Q: What does G₀W₀@r2SCAN give for HfZrO2S2 (R-3m)?
A: The lowest direct r2SCAN+G0W0 bandgap is 3.02 eV and the Eg,dir − Eg (G0W0 on r2SCAN) is 0.54 eV.

Task: estimate the r2SCAN with independent particles and G0W0's gap, where absorption reaches 1 per μm result for Ca3P3N7 (P2/c) (gap: G0W0, wavelength: 589, thickness: 500) (remark: by direct transitions alone, 0.13 eV above the indirect gap).
Answer: absorption onset (α = 1 μm⁻¹) 5.60 eV

Q: What does r2SCAN+rVV10 give for the thallium copper telluride TlCuTe (Pnma)?
A: The mean atomic volume is 24.1 Å3/atom.

Q: What does r2SCAN+rVV10 give for RaMnO2 (Cmcm)?
A: The maximum on-site magnetic moment is 2.53 Bohr magnetons, the volume magnetization μ0M is 0.00 T, the absolute DOS spin polarization at EF is 0.0 % and the FM stabilisation energy against the most favourable competing order is -81.2 meV per magnetic atom.

Task: estimate the DFT (r2SCAN) result for half-Heusler LiMgAs.
Answer: density ρ 3.02 g cm⁻³, energy relative to competing phases -88 meV atom⁻¹ and E_coh 2.95 eV/atom

Task: estimate the DFT (r2SCAN) result for W2ReB2 (P4/mbm) (no spin).
Answer: bulk modulus K 366 GPa

Task: estimate the r2SCAN+rVV10 result for FrSb3F10 (C2/m).
Answer: net magnetization 0.00 μ_B/atom

Task: estimate the hybrid DFT (HSE06) result for the thallium tantalum sulfide Tl3TaS4 (P-43m).
Answer: calculated smallest direct gap 4.20 eV
When Tl3TaS4 (I-43m) is measured, the band gap is 2.6 eV.